[HSE06] trigonal Cd1 Mg3 O6 Zn2 in P3m1, no. 156, nickel at the zinc position (Ni_{Zn}) (site 1 of 2), 1 in 6: calculated energy of the lowest unoccupied state relative to the highest occupied state = 0.402 eV, total spin magnetic moment of the cell = 2 μ_B, highest spin magnetic moment among all atomic sites = 1.704 μ_B
[PBE+D3(BJ)] hexagonal Al2 S1 Se1 in P6_3mc, no. 186, 2D form, 3 layers: cleavage energy = 0.3 J/m2
[revPBE+D3(BJ)] monoclinic Al6 As1 P2 Sb3 in Cm, no. 8, silicon at the arsenic position (Si_{As}), 1 in 4: calculated largest spacing between adjacent energy levels near the Fermi level = 0.498 eV, calculated energy of the lowest unoccupied state relative to the highest occupied state = 0.000 eV
[r²SCAN] monoclinic Nb1 O10 V3 in Pm, no. 6 (remark: doubtful): directional harmonic mean hole mass ⟨1/m_h*⟩⁻¹ = 4.744 m₀
[PBEsol] rhombohedral Cr3 Cu2 S8 Ti1 in R-3m, no. 166: net spin moment = 0.6 μB per atom
[PET-OMat-S (machine-learned potential)] trigonal As2 Ga3 Sb1 in P3m1, no. 156, neutral gallium-site vacancy (V_{Ga}) (site 2 of 6), 36-atom cell, from the pure elements: formation enthalpy = 2.8 eV
[LDA] 3R-molybdenum diselenide, 2D form, 2 layers: cleavage energy = 0.2 J/m2
[PBE] tetragonal Bi1 Pb1 in P4/mmm, no. 123, (110) face, 12.5 Å film: surface energy per unit area = 0.3 J/m2
[r²SCAN] CuAl2-type CrSb2 in I4/mcm, (101) surface, 4.3 Å film (remark: doubtful: it includes the strain energy of another functional's geometry): surface energy per unit area = 0.2 J/m2
[PBE] tetragonal Hf1 Sr1 Zn2 in P4/mmm, no. 123: a-axis lattice constant = 3.477 Å, unit-cell parameter c = 7.438 Å, theoretical density = 7.328 g cm⁻³, average distance from each atom to its closest neighbor = 2.982 Å, smallest interatomic separation = 2.866 Å
[r²SCAN] tetragonal Hf1 O6 Sr2 Zr1 in I4/m, no. 87, lanthanum at the strontium position (La_{Sr}), 1 in 6 (remark: doubtful: it includes the strain energy of another functional's geometry): substitution energy E_sub = 0.9 eV
[PBEsol] Mg2Hg2SeS3 in Fmm2: B_0 = 56 GPa
[vdW-DF-C09] hexagonal Ru1 Si1 Zr1 in P-62m, no. 189 (remark: doubtful: it includes the strain energy of another functional's geometry): formation energy from the elements = -1.0 eV atom⁻¹
[PBEsol] alpha-titanium trichloride in R-3, no. 148, cadmium at the titanium position (Cd_{Ti}), 12.5% Cd (remark: doubtful: the average over energy may be far from the value at the Fermi level itself, and can even change the other way): average DOS within approximately ±0.4 eV of the Fermi level = 0.518 states/eV per atom, spin polarization near the Fermi level = 89.27 %
[r²SCAN] AlF3 in Pm-3m, neutral F interstitial, 32-atom cell: highest spin magnetic moment among all atomic sites = 0.732 μ_B
[SevenNet-l3i5 (machine-learned potential)] O8 S1 Se1 Sn2, 2D form: E_mix (reference: SnSO4 and SnSeO4 sheets of the same type) = 1.257 meV/atom
[PBEsol] Al1 Ga1, thin (10-10)-oriented layer, about 8 Å thick ({211} on the underlying cubic axes), with In for the outermost Al: average distance from each atom to its closest neighbor = 2.791 Å, out-of-plane distance between the outermost atoms = 7.812 Å, nearest-neighbor distance between a substituted site and the rest of the film = 2.946 Å
[LDA] trigonal Al1 B1 N2 in P3m1, no. 156, (11-20) face, 4.3 Å film: ionization potential (IP) = 5.2 eV
[PBEsol] rhombohedral C1 N3 Nb1 Ti3 in R3m, no. 160: volume = 10 Å^3/atom
[PBE] monoclinic Cd2 S1 Se1 in Cm, no. 8: maximum zone-centre phonon frequency ω_max of the modelled cell = 257.5 cm^-1
[SCAN] orthorhombic Al5 As8 Ga1 In2 in Imm2, no. 44 (remark: doubtful: it includes the strain energy of another functional's geometry): formation energy from the elements = -0.5 eV atom⁻¹
[PBEsol] indium monotelluride, mercury at the indium position (Hg_{In}) in a sheet, 1 in 18 (remark: doubtful): work function = 5.1 eV
[PET-OMat-S (machine-learned potential)] In4PAs2Sb in Cmmm: volume = 24 Å^3/atom
[r²SCAN] LiSb in P4/mmm, Ga substituting for Li, 1 in 16: substitution energy E_sub = 1.7 eV